We ran r2SCAN on boron nitride (P6₃mc) (wurtzite structure, in tension along [10-10], other stresses relaxed) and found that its B-N bond length (most elongated bond of this type) under a tensile strain of 0% is 1.561 Å, its B-N bond length (most elongated bond of this type) under a tensile strain of 1% is 1.573 Å, its B-N bond length (most elongated bond of this type) under a tensile strain of 2.5% is 1.593 Å, its B-N bond length (most elongated bond of this type) under a tensile strain of 5% is 1.632 Å, its B-N bond length (most elongated bond of this type) under a tensile strain of 7.5% is 1.677 Å and its B-N bond length (most elongated bond of this type) under a tensile strain of 8.8% is 1.709 Å.